RPBE gives trigonal CuAgRh (P3m1, No. 156) an average DOS within approximately ±0.2 eV of the Fermi level of 0.859 states/eV per atom. DFT-PBEsol predicts that hexagonal molybdenum mononitride (MoN) (P6₃/mmc, No. 194) (+1.6% biaxial strain in the (0001) plane) has an average DOS within approximately ±0.2 eV of the Fermi level of 0.393 states/eV per atom, an E_strained − E_unstrained of 11.01 meV atom⁻¹ and a mean biaxial stress (tension positive) of 10.96 GPa. DFT (LDA) gives a sheet of TiSnSe4 an average DOS within approximately ±0.2 eV of the Fermi level of 0.207 states/eV per atom. PBE+D3(BJ) gives cubic copper(II) chloride (CuCl₂) (Fm3̄m, No. 225) an average DOS within approximately ±0.2 eV of the Fermi level of 1.562 states/eV per atom, an average Fermi velocity of 1.708 10⁵ m/s and an energy per atom referenced to the P21/c structure of 395.3 meV atom⁻¹.